Crystal; Symmetry; Method; Remark; E_form [eV per atom]; experiment
Mg2Si; #129; BLYP; doubtful: it includes the strain energy of another functional's geometry; -0.1; Mg2Si (cubic, Fm-3m): formation enthalpy -63.59 kJ/mol
Cs2LiCrBr6; P-3m1; PBEsol; -; -1.5; -
Rb2NaMnH6; P-3m1; r2SCAN; -; -0.2; -
GaAl4P4As; #8; PBEsol; -; -0.5; -
MgSb2; #64; r2SCAN; -; -0.2; -
Ag3Hg2In3Se8; P-4; PBEsol; -; -0.3; -
VWMoGe6; #42; PET-OMat-S (machine-learned potential); -; -0.1; -
SrMg2O3; #71; HSE06; -; -2.7; -